Simulation summary

r²SCAN run on monoclinic Ge₈SSe₄Te₃ (Pm), under uniaxial strain of +1.5% in the [010] direction finished: calculated smallest direct gap = 0.627 eV